First-principles data

Ba1 Pb2 Te3 (P-3m1) by vdW-DF-cx (remark: doubtful: it includes the strain energy of another functional's geometry) → formation energy per atom -0.90 eV per atom
Al2 Ir2 Ni1 Ru3 (P4/mmm) by r²SCAN → calculated VBM–CBM gap 0.00 eV
Mo1 O8 Ta2 (Cmm2) by MS2 → hole conductivity effective mass (directional harmonic mean) 2.382 m_0
Pd3 Rh2 (R-3m), at 4 GPa by PET-OMAD-S (machine-learned potential) → V/N 13.9 Å3/atom